DFT results

MgO(111) pre-hydroxylated to 13.1 bridging OH per nm², with 4.4 HCl per nm² subsequently adsorbed, 0.92 nm² cell by RPBE//r2SCAN+rVV10 (remark: a rebuilt layer, which a real surface needn't reach) => E_vac(modified) − E_vac(unmodified), each relative to the potential deep in the slab 3.31 eV
HF-treated Al2O3(1-102) (alpha phase, bare before treatment, 6.6 molecules adsorbed per nm²), 1.22 nm² cell by RPBE//r2SCAN+rVV10 => E_vac(modified) − E_vac(unmodified), each relative to the potential deep in the slab 2.03 eV
(10-10) surface of GaN, capped with one OH per top-layer Ga and one H per top-layer N, after uptake of 8.1 HF per nm², 0.99 nm² cell by rev-vdW-DF2//r2SCAN+rVV10 (remark: a rebuilt layer, which a real surface needn't reach) => E_vac(modified) − E_vac(unmodified), each relative to the potential deep in the slab -1.14 eV
tetragonal SrTiO3(001) with TiO2 termination, initially bare, after exchange of 0.8 O/nm², each for 2 F, 1.21 nm² cell by HSE06//r2SCAN+rVV10 => E_vac(modified) − E_vac(unmodified), each relative to the potential deep in the slab 0.45 eV
Ge(111), with one H on each top Ge atom, after adsorbing 3.2 HCl per nm², 1.25 nm² cell by r2SCAN+rVV10 (remark: a rebuilt layer, which a real surface needn't reach; this method missed its lab check on level shifts) => E_vac(modified) − E_vac(unmodified), each relative to the potential deep in the slab 0.53 eV
initially bare rutile SnO2(110), after replacing 1.6 O per nm² by S, 1.29 nm² cell by rev-vdW-DF2//r2SCAN+rVV10 (remark: sensitive to the slab's thickness) => E_vac(modified) − E_vac(unmodified), each relative to the potential deep in the slab 0.01 eV
initially clean, siloxane-terminated α-quartz SiO2(0001) surface after adsorption of 3.5 HCl molecules per nm², 1.44 nm² cell by RPBE//r2SCAN+rVV10 (remark: a rebuilt layer, which a real surface needn't reach) => E_vac(modified) − E_vac(unmodified), each relative to the potential deep in the slab -0.52 eV
4H-SiC(000-1) slab whose top C atoms each carry one H, after adsorbing 12.2 H per nm², 0.98 nm² cell by HSE06//r2SCAN+rVV10 (remark: a rebuilt layer, which a real surface needn't reach; on the hexagonally stacked one of this polytype's two terraces; r2SCAN+rVV10 missed its lab check on level shifts) => E_vac(modified) − E_vac(unmodified), each relative to the potential deep in the slab 0.71 eV